First-principles data

## LiZn₃Ga (No. 63), pair: Ga Zn
PET-MAD, in a cluster expansion on structures that the potential relaxed and DFT didn't results
ordering energy by a learned potential's cluster expansion: 13 meV per atom